DFT results

C2/m CuNbO3(110) on P63mc CdS(10-10) by r2SCAN+rVV10 with HSE06 band edges → valence band offset ΔEv (positive if lower in the substrate) -0.05 eV, conduction band offset ΔEc (positive if lower in the substrate) 0.00 eV
diamond(111) with an YSi overlayer by r²SCAN → interfacial energy 3.11 J m-2